Simulation summary

When the reaction MoCp2* → Mo(Cp)* + (Cp)* on Si-terminated Mo3Si(110) is calculated with harmonic transition-state theory on RPBE//rev-vdW-DF2, the base-10 logarithm of the forward reaction rate constant in s⁻¹ at 200 °C is 13.0, the base-10 logarithm of the forward reaction rate constant in s⁻¹ at 300 °C is 13.1, the base-10 logarithm of the forward reaction rate constant in s⁻¹ at 400 °C is 13.1 and the log10(k_rev/s⁻¹) at 300 °C, per site at unit coverages is -0.4.

We ran harmonic transition-state theory on r2SCAN+rVV10//rev-vdW-DF2 on the reaction Co(cyclo[CCHCHCHCH])* → Co* + cyclo[CCHCHCHCH]* on Co/Si-terminated CoSi(100) precovered with 15.4 Si per nm² (surface cell area 1.17 nm²) (remark: the same calculation in rev-vdW-DF2 missed its lab check on clean surfaces' barriers; the surface itself rearranges; the barrier may be too high, as the path starts above the reactants' lowest state; the saddle has no imaginary mode on a rigid slab; the slab's lower magnetic state isn't used) and found that its base-10 logarithm of the forward reaction rate constant in s⁻¹ at 200 °C is -7.7, its base-10 logarithm of the forward reaction rate constant in s⁻¹ at 300 °C is -4.1 and its base-10 logarithm of the forward reaction rate constant in s⁻¹ at 400 °C is -1.6.

We ran harmonic transition-state theory on optB88-vdW//rev-vdW-DF2 on cyclo[CH(O)CHCHCHCHCH]* → cyclo[CCHCH(O)CHCHCH]* + H* on Ru(10-15) (remark: the same calculation in rev-vdW-DF2 missed its lab check on barriers) and found that its base-10 logarithm of the forward reaction rate constant in s⁻¹ at 200 °C is 5.8, its base-10 logarithm of the forward reaction rate constant in s⁻¹ at 300 °C is 7.1, its base-10 logarithm of the forward reaction rate constant in s⁻¹ at 400 °C is 8.0 and its log10(k_rev/s⁻¹) at 300 °C, per site at unit coverages is 6.5.

When the reaction Rh(acac)(CO)2* + O* → Rh(CO)2* + CH3C(O)2CHC(CH3)O* on Rh(111) precovered with 5.1 O per nm² (1.57 nm² cell, acac: acetylacetonate) is calculated with harmonic transition-state theory on rev-vdW-DF2 (remark: this method missed its lab check on clean surfaces' barriers; the barrier may be too low, as DFT didn't follow the whole path; DFT didn't follow the whole path; may be too fast, as any rise to the separated fragments isn't counted), the log10 of the forward rate constant in site⁻¹ s⁻¹ at 200 °C and unit coverages is -4.4, the log10 of the forward rate constant in site⁻¹ s⁻¹ at 300 °C and unit coverages is -1.3 and the log10 of the forward rate constant in site⁻¹ s⁻¹ at 400 °C and unit coverages is 0.9.